{"compound": "lanthanum orthoferrite(11-20) surface", "space_group": "R-3c, no. 167", "system": "8.2 Å thick", "method": "HISS", "magnetization M [μB/atom]": 0.87}
{"compound": "diiron carbide", "system": "(010) surface slab, around 10 angstroms thick, outermost iron swapped out for nickel", "method": "DFT-r2SCAN", "magnetization M [μB/atom]": 1.17}
{"compound": "MnGa12", "space_group": "Im-3", "system": "(001) surface, 3.7 Å film", "method": "DFT-PBEsol", "magnetization M [μB/atom]": 0.26}
{"compound": "Fe10CoNi", "space_group": "P-1, no. 2", "method": "DFT-r2SCAN", "magnetization M [μB/atom]": 2.47}
{"compound": "orthorhombic yttrium chromite(001) surface", "system": "10.4 Å thick", "method": "DFT-r2SCAN", "remark": "not the ground state", "magnetization M [μB/atom]": 0.60}
{"compound": "Ru2CoAl2(001) surface", "space_group": "I4/mmm, no. 139", "system": "21.1 Å thick", "method": "DFT-PBEsol", "magnetization M [μB/atom]": 0.53}
{"compound": "TaMn2B4(010) surface", "space_group": "Immm, no. 71", "system": "4.7 Å thick", "method": "DFT-HSE06", "magnetization M [μB/atom]": 0.86}
{"compound": "CdCo2F6", "space_group": "P-31m", "system": "(10-10) surface, 4.5 Å film", "method": "DFT-PBEsol", "magnetization M [μB/atom]": 0.67}